DFT results

- TlNO2 (P3121, trigonal), (10-10) surface plane, 6.4 Å film: GGA-PBEsol ionization potential 5.16 eV
- Ru2CoNi3Al6 (P3m1, trigonal), neutral antisite Al on the Ru sublattice (next to 8 Al, 3 Ni and 3 Ru), 48-atom cell, from the pure elements: r2SCAN+rVV10 formation energy 1.03 eV
- SrNi2Ga2 (I4/mmm, tetragonal), (101) surface plane, 11.5 Å film: r²SCAN electronic DOS in a window of about ±0.2 eV centered on the Fermi energy 0.536 states/eV per atom
- ordered HfAs0.5P0.5 (R3m, rhombohedral), Zr on the Hf site (site 2 of 2), 1 in 26: GGA-PBEsol substitution energy E_sub -0.34 eV
- HfV2Ga4 (I4/mmm, tetragonal), (101) surface plane, 16.0 Å film: r2SCAN+D3(BJ)-ATM+SOC work function φ 4.68 eV
- ZrTaCSn (P-3m1, trigonal), (11-20) surface plane, 8.2 Å film: r2SCAN+D3(BJ) work function φ 3.76 eV
- Au4Al3 (I4/mmm, tetragonal), (110) surface plane, 12.2 Å film: SevenNet-0 (machine-learned potential) surface energy per unit area 0.35 J/m^2
- ordered SrTe0.75S0.25 (Pm-3m, cubic): PBEsol+D3(BJ) conduction-band effective mass 0.33 m0
- Co2Ag3Cu3 (C2/m, monoclinic): HSE electronic DOS in a window of about ±0.4 eV centered on the Fermi energy 0.256 states/eV per atom, degree of spin polarisation around E_F -16.15 %, maximum spin magnetic moment on a single atom 1.987 μ_B
- SrPd3Ga (P4/nmm, tetragonal): GGA-PBEsol computed E_gap 0.00 eV
- Mg4Zn4S5Se3 (P3m1): HSE computed widest gap in the density of states around E_F 2.818 eV, computed energy gap between occupied and unoccupied states 2.818 eV
- LiBiF4 (I41/a), (101) surface, 9.6 Å film: DFT-LDA ionization potential 6.93 eV
- ZnAlInSiN4 (I-4, tetragonal): r²SCAN V/N 11.5 Å³/atom
- Si8C7Ge (Amm2, orthorhombic), neutral antisite Ge on the Si sublattice (site 1 of 4), 32-atom cell: r²SCAN mean outward relaxation of the nearest neighbours around the defect 0.066 angstrom, largest host-atom relaxation distance 0.074 angstrom
- HfZr7C4N (R3m, rhombohedral): PET-MAD-S 1.6 (machine-learned potential) bulk modulus B 135 GPa
- Co4Pd3 (Immm, orthorhombic), (100) surface plane, 5.2 Å film: PET-OMat-S (machine-learned potential) surface energy per unit area 1.83 J/m^2